Computed values

At the HSE06+D3 level, tellurium (R-3, No. 148) (at 1.5 GPa) shows a lattice constant a of 12.13 Å, a lattice constant c of 4.582 Å, a density of 6.533 g/cm³, a mean distance to the nearest neighbour of 2.804 Å and a mean distance from the Te site to its 2 nearest neighbours of 2.804 Å. When Te (hexagonal-rhombohedral, P3121) at ambient pressure is measured, the density is 6.24 g/cm³ (293 K). According to PET-OMAD-S (machine-learned potential), V5W3 intermetallic (P4/mmm, No. 123) has a shear modulus (Hill average) of 41.53 GPa, a Young's modulus (Hill average) of 117.0 GPa, an elastic constant C11 of 303.6 GPa, an elastic constant C12 of 164.8 GPa, an elastic constant C13 of 166.5 GPa and an elastic constant C33 of 303.9 GPa. According to BEEF-vdW, Ge3In4PbTe4 (Pm, No. 6) (+2.25% biaxial strain in the (001) plane) (remark: doubtful) has an energy relative to the unstrained cell of 6.812 meV/atom. At the DFT (PBEsol) level, zirconium tungsten titanium carbide (Zr2W3TiC6) (P4mm, No. 99) shows a volume of 10.9 Å³ per atom. At the vdW-DF-cx level, Hf2Nb2WC5 (R3m) (+1.6% biaxial strain in the (0001) plane, other dimensions held) shows a density of states within about 0.2 eV of the Fermi level of 0.278 states/eV per atom. According to DFT (PBEsol), Gd2CN2O2 (P-3m1) has a calculated band gap of 2.83 eV. At the DFT (r2SCAN) level, Sr2CuPd3P4 (P-4m2) (+1.5% biaxial strain in the (001) plane) shows a lattice constant a of 4.347 Å, a lattice constant c of 9.630 Å, a density of 6.224 g/cm³, a mean distance to the nearest neighbour of 2.617 Å, a shortest distance from P to its first shell of neighbours of 2.434 Å and a longest distance from P to its first shell of neighbours of 2.503 Å. At the r²SCAN-L level, Ta4V3 intermetallic (P6/mmm, No. 191) shows a density of states within about 0.2 eV of the Fermi level of 1.036 states/eV per atom. At the SevenNet-l3i5 (machine-learned potential) level, Sr2NaO2I (R-3m) shows a lowest optical phonon at the zone centre (negative if imaginary) of 37.02 cm⁻¹. At the DFT (PBEsol) level, In2GaAlSb4 (P3m1) shows a shear modulus (Hill average) of 23.23 GPa, a Young's modulus (Hill average) of 59.78 GPa, an elastic constant C11 of 80.05 GPa, an elastic constant C12 of 33.56 GPa, an elastic constant C13 of 24.34 GPa and an elastic constant C33 of 95.74 GPa. According to SevenNet-0 (machine-learned potential), Ag5SnSb (P4/mmm) (remark: doubtful: it relaxed to a cell whose proportions differ from the given one's by over 8%) has a volume of 21.5 Å³ per atom. At the hybrid DFT (HSE06) level, calcium lead tin telluride (CaPbSn2Te4) (Cmmm, No. 65) shows a density of 6.258 g/cm³ and a mean distance to the nearest neighbour of 3.192 Å.